Simulation summary

| compound | symmetry | functional | remark | result |
|---|---|---|---|---|
| orthorhombic PtPd3Sb2 | No. 36 | DFT-r2SCAN | - | volume 17.8 Å³/atom |
| monoclinic C8H7ClO2S | No. 14 | r2SCAN+rVV10 | - | quadrupole coupling size (Cl) 68.9 MHz; highest NQR line (Cl) 34.5 MHz |
| C4H16In2N2S7Sb2 | C2/c | r2SCAN+rVV10 | - | electron mass within layers 1.4 m_e; electron density of states mass 4.0 m_e; effective density of conduction states at 300 K 2e+20 per cm³; distance to the next conduction band 0.00 eV; hole mass 3.2 m_e; hole mass within layers 3.0 m_e |
| tetragonal NiMg2Sc | No. 139 | DFT-r2SCAN | - | volume 18.8 Å³/atom |
| tetragonal Cd2Na2CsCl7 | No. 139 | r2SCAN+rVV10 shifted to the HSE06 gap | - | refractive index at long wavelengths 1.75; electronic permittivity 3.07; refractive index at 589 nm 1.78; birefringence at long wavelengths 0.001; birefringence at 589 nm 0.003; Abbe number 33 |
| monoclinic Sc5Se8 | No. 12 | r2SCAN+rVV10 | metallic, and in good metals electrons carry most of the heat | electronic thermal conductivity by Wiedemann Franz at 300 K (r2SCAN) 10 W/(m K); bulk over shear modulus 2.12; longitudinal sound speed 4.24 km/s; transverse sound speed 2.28 km/s; mean sound speed 2.55 km/s; Debye temperature 261 K; minimum lattice thermal conductivity 0.58 W/(m K) |
| hexagonal Nb2CSe | No. 194 | DFT-r2SCAN | - | states at the Fermi level 0.44 per eV per atom |
| monoclinic V2NpK3Se6 | No. 12 | r2SCAN+rVV10 | - | plasma frequency 0.37 eV; rms Fermi velocity 0.47 ×10⁵ m/s; resistivity times mean free path 175 ×10⁻¹⁶ Ω m²; lowest plasma frequency 0.34 eV; highest plasma frequency 0.40 eV; resistivity times mean free path along best axis 148 ×10⁻¹⁶ Ω m² |
| orthorhombic TaO2I | No. 63 | r2SCAN + spin-orbit coupling | - | valence spin splitting 0.00 meV; valence spin splitting coefficient α 0.00 eV Å; conduction spin splitting 0.00 meV; conduction spin splitting coefficient α 0.00 eV Å |
| orthorhombic ZnIr2RuMg2Y3 | No. 38 | DFT-r2SCAN | - | interband ε2 (0.5 eV) 60; interband ε2 (0.75 eV) 47; interband ε2 (1 eV) 39; interband ε2 (1.25 eV) 35; interband ε2 (1.5 eV) 30; interband ε2 (2 eV) 25 |
| tetragonal AuCa2Ge | No. 123 | DFT-r2SCAN | - | field gradient Vzz (Ca) -1.04 ×10²¹ V/m²; field gradient's asymmetry (Ca) 0.11; quadrupole coupling size (Ca) 1.03 MHz; highest NQR line (Ca) 0.221 MHz; field gradient Vzz (Ge) 10.7 ×10²¹ V/m²; field gradient's asymmetry (Ge) 0.00 |
| monoclinic HfSc5Sb6 | No. 12 | r2SCAN+rVV10 | - | plasma frequency 3.29 eV; rms Fermi velocity 6.59 ×10⁵ m/s; resistivity times mean free path 30.4 ×10⁻¹⁶ Ω m²; lowest plasma frequency 3.24 eV; highest plasma frequency 3.34 eV; resistivity times mean free path along best axis 29.3 ×10⁻¹⁶ Ω m² |
| trigonal BiNa2Cs | No. 164 | r2SCAN+rVV10 | - | mean Bader basin volume (Cs) 43.9 Å³; mean Bader basin volume (Na) 13.0 Å³; mean Bader basin volume (Bi) 80.2 Å³ |
| PbCu3TeO7 | Pnma | r2SCAN+U | - | Curie Weiss temperature -37 K |
| Gd5Y3O12 | I212121 | DFT-r2SCAN | - | hole mass (along b) 6.2 m_e; hole mass (along c) 7.0 m_e; hole mass (along a) 8.8 m_e |
| orthorhombic PbMnO4B | No. 62 | DFT-HSE06 | - | calculated least direct gap 2.53 eV; calculated band gap with spin-orbit coupling 2.25 eV |